Crystal, Symmetry, System, Functional, Result
Cs2PoBr5Cl, No. 107, -, r²SCAN, crystallographic density D_x 4.434 g/cm^3; mean nearest-neighbour (NN) spacing 2.994 Å; a 7.842 Å; lattice parameter c 11.08 Å; avg. NN distance (Br) 2.773 Å; avg. NN distance (Cl) 2.623 Å
ZnCd2S2Te, No. 8, -, HSE06, crystallographic density D_x 5.064 g/cm^3; mean nearest-neighbour (NN) spacing 2.481 Å; mean nearest-neighbour (NN) distance of zinc for a coordination number of 4 2.465 Å; mean nearest-neighbour (NN) distance of cadmium for a coordination number of 4 2.649 Å
Ti2Au3Ag, No. 99, -, GGA-PBEsol, crystallographic density D_x 13.38 g/cm^3; mean nearest-neighbour (NN) spacing 2.775 Å; a 3.408 Å; lattice parameter c 8.487 Å; mean bond length between the Ti site and its 10 nearest neighbours 2.799 Å
YTe, No. 129, -, r²SCAN, crystallographic density D_x 6.146 g/cm^3; mean nearest-neighbour (NN) spacing 3.081 Å; a 4.267 Å; lattice parameter c 6.426 Å; mean bond length between the Y site and its 10 nearest neighbours 3.433 Å
Mo4CuPt3, No. 38, -, r²SCAN, crystallographic density D_x 14.48 g/cm^3; mean nearest-neighbour (NN) spacing 2.691 Å; a 2.714 Å; cell parameter along the b axis 8.889 Å; lattice parameter c 9.818 Å; mean bond length between the Cu site and its 12 nearest neighbours 2.737 Å
Mg2Ga2Se3Te2, No. 164, -, rev-vdW-DF2, crystallographic density D_x 4.788 g/cm^3; mean nearest-neighbour (NN) spacing 2.548 Å; a 4.065 Å; lattice parameter c 16.48 Å; avg. 1NN shell distance (Ga site) 2.346 Å
Zr3TiS8, No. 166, -, r²SCAN, crystallographic density D_x 3.500 g/cm^3; mean nearest-neighbour (NN) spacing 2.501 Å; a 7.382 Å; lattice parameter c 17.43 Å; mean nearest-neighbour (NN) distance of titanium for a coordination number of 6 2.455 Å; mean nearest-neighbour (NN) distance of zirconium for a coordination number of 6 2.564 Å
V4Cr3Fe, No. 5, -, r²SCAN, crystallographic density D_x 7.201 g/cm^3; mean nearest-neighbour (NN) spacing 2.468 Å; a 4.958 Å; cell parameter along the b axis 8.266 Å; lattice parameter c 4.945 Å; conventional unit cell angle β 108.9 degrees
BaNa2SnS2Se2, No. 5, -, GGA-PBEsol, crystallographic density D_x 3.947 g/cm^3; mean nearest-neighbour (NN) spacing 2.619 Å; a 10.87 Å; cell parameter along the b axis 7.423 Å; lattice parameter c 7.431 Å; conventional unit cell angle β 132.7 degrees
YCuAl, No. 12, -, r²SCAN, crystallographic density D_x 5.149 g/cm^3; mean nearest-neighbour (NN) spacing 2.666 Å; a 10.04 Å; cell parameter along the b axis 4.298 Å; lattice parameter c 7.059 Å; conventional unit cell angle β 130.6 degrees
Heusler TaCo2Al, -, uniaxial strain ε = -1.5% along [110], r²SCAN, crystallographic density D_x 10.50 g/cm^3; mean nearest-neighbour (NN) spacing 2.543 Å; distance from cobalt to the closest atom in its first coordination shell 2.542 Å; maximum first-shell bond length around cobalt 2.574 Å; average transverse strain 0.401 %
Al3InPAs3, No. 8, -, r²SCAN, crystallographic density D_x 4.974 g/cm^3; mean nearest-neighbour (NN) spacing 2.596 Å; a 12.57 Å; cell parameter along the b axis 3.745 Å; lattice parameter c 6.504 Å; conventional unit cell angle β 100.1 degrees